First-principles data

Within r2SCAN with semicore states, an In atom (bonded to 5 O at 2.05 to 2.35 Å) in a-InGaZnO$_{4}$ obtained at a quenching rate of 3 K ps⁻¹ (quenched sample no. 5, free of defects) (remark: such values missed their lab check, which had only other elements; a learned potential made the glass) is found to have a quadrupole coupling C_Q of ¹¹⁵In of -317 MHz.